When InTe [Fm-3m] (r2SCAN structure) is calculated with r2SCAN + Boltzmann transport with a constant mean free path (remark: this method missed its lab check; without dispersion, so weakly bound layers or chains may lie too far apart), the weak-field ordinary Hall coefficient at 295 K is -3.66 ×10⁻¹⁰ m³/C.
We ran DFT-LDA on polar orthorhombic (space group No. 29) ZrO2 co-substituted with La (12.5% of cation sites) and Si (6.25% of cation sites) plus compensating O-site vacancies (3.12% of O sites) (0 GPa, Zr26La4Si2O62 quasirandom supercell, single configuration) (remark: not checked against measurements; the polar phase is strongly distorted) and found that its a-axis lattice constant is 5.290 Å, its b lattice parameter is 5.075 Å and its cell parameter c is 5.108 Å.
We ran ωB97M-V//ωB97X-D3(BJ) on the gas-phase ion-pair formation e⁻ + AlCl3(NMe3) → AlCl2(NMe3)⁺ + Cl⁻ + e⁻ (remark: not checked against measurements) and found that its thermochemical threshold at 0 K is 7.60 eV.
When substitutional phosphorus on the silicon site neighboring a hydrogen interstitial in beta-trisilicon tetranitride (total magnetic moment 1 μB for q = +1 and 0 μB for q = 0) is calculated with r2SCAN meta-GGA (remark: it has rearranged away from the named sites; one charge is never the lowest (negative U); this method missed its lab check), the E(0/+1) - E_VBM is 0.69 eV and the E_CBM - E(0/+1) is 4.30 eV.
When a Pca2_1 Hf0.5Zr0.5O2(001) ferroelectric capacitor with RhAl(110) top and bottom electrodes in short circuit (8 cation planes thick, ordered alloy, CsCl-type RhAl strained to fit the film, abrupt single-domain model, polarization counted from cubic fluorite, polarized from bottom to top, with one O moved from the film's outermost layer into the electrode at the top interface, one per 79 Å², neutral cell, planes counted from the interface that the polarization points away from) is calculated with r2SCAN+rVV10 (remark: not checked against measurements; an electrode reconstructed; the defect is spread over several sites), the defect-induced band shift in cation layer 7 with respect to the Fermi level is -0.22 eV and the defect-induced band shift in cation layer 8 with respect to the Fermi level is -0.15 eV.
We ran optB88-vdW//rev-vdW-DF2 on Ti(NH₂)I₃(ads) → TiI₃(ads) + NH₂(ads) on mixed-terminated (N/Ti) TiN(100) (remark: the same calculation in rev-vdW-DF2 missed its lab check) and found that its intrinsic activation energy of the surface step, from the adsorbed reactant is 1.63 eV.
When V_N near the interface of coherently strained Al0.25Ga0.75N on GaN(0001) (1.6 Å into the Al0.25Ga0.75N from interface 2, the N face, (000-1), of GaN against Al0.25Ga0.75N, at a site bonded to 1 Al + 3 Ga) is calculated with HISS (remark: one site in one model; a metastable level in HSE06; the same calculation in HSE06 missed its lab check), the ε(+3/+2) − E_VBM, GaN is 0.89 eV and the ε(+2/+1) − E_VBM, GaN is 0.83 eV.
We ran LAK on r2SCAN geometries on an In atom (neighbours O at 2.07, 2.10, 2.10, 2.16 and 2.26 Å; nearest metal In at 3.17 Å; 5.02 Å from the defect) at an O vacancy (charge +1; the missing O was bonded to 1 In and 2 Ga; nearest metals In at 1.5 Å, Ga at 1.8 Å, Ga at 3.5 Å, Ga at 3.5 Å and In at 3.5 Å) in amorphous oxide of In and Ga in the atomic ratio 1:1 (remark: a learned potential made the glass; this form is never the stable one in HSE06) and found that its local s spin magnetization inside the PAW sphere is 0.002 electrons, its atomic p spin population (PAW sphere) is 0.002 electrons and its d-orbital spin population in the atom's PAW sphere is 0.001 electrons.
When a Ga atom (with a share of the trapped electrons; neighbours O at 1.87, 1.89 and 1.96 Å; nearest metal Ga at 2.38 Å; 2.82 Å from the defect) at interstitial H (charge -1; as a hydroxyl; nearest metals Ga at 2.4 Å, Ga at 2.4 Å, Ga at 2.8 Å, Ga at 3.0 Å and Ga at 3.3 Å) in amorphous form of Ga2O3 is calculated with r2SCAN meta-GGA (remark: such values missed their lab check; a learned potential made the glass; metals trap two of the electrons, and in HSE06 such forms are almost never as stable as charge +1; includes a lasting rearrangement of the glass; the sign means little, as η is near 1), the quadrupole interaction constant C_Q of the ⁷¹Ga nucleus is 28.3 MHz and the asymmetry parameter η of the electric field gradient tensor is 0.97.
We ran HSE06 + Boltzmann transport with a constant relaxation time on orthorhombic SnNi2P [Pnma] (r2SCAN-relaxed structure, b < c < a) (remark: the same calculation in r2SCAN missed its lab check on Hall coefficients for a constant mean free path; so anisotropic that a polycrystal's value can lie far from the mean) and found that its initial slope dρ_H/dB of the ordinary Hall resistivity for B ∥ a at 295 K (negative if electron-like) is 3.12 ×10⁻¹⁰ m³/C, its ordinary Hall coefficient R0 at 295 K in a weak field parallel to b (negative for electron-like carriers) is -0.629 ×10⁻¹⁰ m³/C, its low-field ordinary Hall coeff. (295 K, B ∥ c, n-type negative) is 1.53 ×10⁻¹⁰ m³/C and its ordinary Hall coefficient R0 in the weak-field limit at 295 K, averaged over directions (negative for electron-like carriers) is 1.34 ×10⁻¹⁰ m³/C.
We ran scalar-relativistic r2SCAN on an isolated pair of neutral As and Pt atoms (lowest electronic state found) and found that its HOMO energy at 0.8 Å is -4.87 eV, its HOMO energy at 0.9 Å is -4.99 eV, its HOMO energy at 1 Å is -4.97 eV, its HOMO energy at 1.1 Å is -5.05 eV, its HOMO energy at 1.2 Å is -4.54 eV and its HOMO energy at 1.3 Å is -4.40 eV.
When an iron interstitial in α-aluminum(III) oxide [R-3c] (+2 charge state, 1 × 10²⁰ defects per cm³, excluding scattering by free carriers, isotropic average) is calculated with r2SCAN + T-matrix and Boltzmann transport (remark: this method missed its lab check on dopants that give free carriers; the defect's scattering is probably a little low), the relative decrease in lattice thermal conductivity κL at 300 K is 21 % and the defect contribution to the thermal resistivity at 300 K is 6.8 m K/kW.
When the gas-phase dissociation Nb(NtBu)(NEt2) → Nb(NEt2) + NtBu is calculated with B2GP-PLYP-D3(BJ)//ωB97X-D3(BJ) (remark: not checked against measurements; a ground state's spin is unsure), the bond dissociation energy at 0 K is 5.49 eV.
When diffusion of interstitial hydrogen in orthorhombic titanium disilicide [Fddd] (highest saddle point along the three-dimensional migration path, H adjacent to 2 Si and 1 Ti) is calculated with r2SCAN meta-GGA, the closest H-Si contact is 1.68 Å, the closest H-Ti contact is 1.74 Å, the d(H–nearest ideal Si site) is 1.49 Å and the jump length of H is 2.46 Å.
We ran r2SCAN meta-GGA on the recoil ejection of Cl from the surface of α-quartz SiO2(0001) with 9.7 geminal silanols per nm², then modified (OH replaced by Cl: 0.7 per nm²) (kick along the outward normal to the Cl atom, which has 1 Cl-Si bond to the surface and is outermost, 1.44 nm² cell at 0 K) and found that its d(Cl–Si) for the bond to the surface before the kick is 2.05 Å, its Bader charge on the kicked Cl atom before the kick is -0.74 e and its pre-recoil average Bader net charge of the silicon atoms bonded to it is 3.16 e.
When the reaction OH* + AcOH → OAc* + H2O (AcOH = acetic acid) on hydroxylated m-ZrO2(-111) surface (4.5 bridging OH/nm²) (slab cell with a surface area of 1.33 nm²) is calculated with r2SCAN+rVV10 (remark: not checked against measurements; the product isn't quite the equation's), the energy change of reaction from isolated reactants to adsorbed products is -1.70 eV and the net reaction energy with reactants and products at infinite separation is -1.11 eV.
We ran ωB97M-V//ωB97X-D3(BJ) on gaseous Ta(SiMe3)F4 (name: tetrafluoro(trimethylsilyl)tantalum) and found that its portion of the vertically ionised orbital falling outside the shells occupied in the free atoms is 5 % and its rms radius of the hole orbital for vertical ionization is 1.9 Å.
When substitutional hydrogen on the oxygen site in cuprite red copper oxide is calculated with r2SCAN meta-GGA, the minimum H–Cu interatomic distance in charge state +1 is 1.62 Å, the off-center displacement of H (charge state +1) is 0.00 Å, the minimum H–Cu interatomic distance in charge state 0 is 1.72 Å, the off-center displacement of H (charge state 0) is 1.26 Å, the minimum H–Cu interatomic distance in charge state -1 is 1.78 Å and the off-center displacement of H (charge state -1) is 1.45 Å.
We ran r2SCAN meta-GGA on an In atom (bonded to 5 O; 2.67 Å from the defect) at interstitial H (charge +1; as a hydroxyl; nearest metals Zn at 2.4 Å, Zn at 2.6 Å, In at 2.7 Å, In at 2.7 Å and In at 2.8 Å) in amorphous In-Ga-Zn-O (In:Ga:Zn = 2:2:1) (remark: not checked against measurements; a learned potential made the glass; without the cell's charged background, about 0.2 eV higher per unit of positive charge; with the core hole its sign may differ) and found that its initial-state ΔBE(In 1s) vs. the In mean in the defect-free film is -0.36 eV and its In 1s BE shift (initial state only, same atom, defective minus pristine) is 0.05 eV.
We ran rev-vdW-DF2 on the reaction Ta(NH)Cl5* → Ta(NH)Cl4* + Cl* on N-terminated ε-TaN(10-11) (remark: this method puts whole depositions too far uphill; a bond is so stretched that an adsorbate may be little more than its pieces) and found that its energy change of the surface reaction, each species adsorbed on its own is -2.36 eV.
When hexagonal La2B3Cl [P-6m2] (DFT-r2SCAN optimised crystal structure) is calculated with LAK, the product of bulk resistivity and electron mean free path for current along a, with constant mean free path is 47.2 ×10⁻¹⁶ Ω m², the ρλ along the c axis at constant λ is 34.1 ×10⁻¹⁶ Ω m² and the ρλ product (constant mean free path, from the direction-averaged conductivity) is 41.8 ×10⁻¹⁶ Ω m².
We ran r2SCAN meta-GGA on an O atom (bonded to 2 In, 1 Ga and 1 Zn; 3.16 Å from the defect) at an O vacancy holding two H (charge 0; as two H on metals; the missing O was bonded to 2 In and 2 Zn; nearest metals In at 2.0 Å, Zn at 2.2 Å, In at 2.3 Å, Zn at 2.5 Å and Zn at 3.5 Å) in a-InGaZnO4 (low density, 5.53 g/cc) (remark: such values missed their lab check; a learned potential made the glass) and found that its ¹⁷O NMR quadrupolar coupling parameter C_Q is 1.52 MHz and its asymmetry parameter η of the electric field gradient tensor is 0.49.
We ran ωB97M-V//ωB97X-D3(BJ) on the gas-phase dissociation AsCl2(NHMe)⁺ → AsCl2⁺ + NHMe (remark: not checked against measurements; the ion is at best metastable) and found that its ΔE of dissociation at 0 K is 2.41 eV.
When the abstraction reaction TaI5 + SiCl3 → TaI4 + SiCl3I in the gas phase is calculated with ωB97X-D3(BJ), the Hirshfeld charge of Ta in the first product is 0.28 e, the Si–I internuclear separation for the new bond in the second-listed product is 2.39 Å, the Mayer bond order of the new Si-I bond in the second product is 1.24 and the Hirshfeld charge at the Si center of the second product is 0.29 e.